Calculated properties

Task: estimate the r2SCAN+rVV10 result for the TaTe4(100) [P4/mcc]/Cu(111) [Fm-3m] interface.
Answer: work of separation 1.20 J/m², shortest distance across 2.51 Å and contact potential -0.105 eV